Crystal  Space group  Functional  Result
Sc3TiN4  Cmmm, #65  WC  DOS near EF (about ±0.2 eV) 0.181 states/eV per atom
KNaLiAsS4  I-4, #82  PET-MAD-S 1.6 (machine-learned potential)  mean atomic volume 23.9 A^3/atom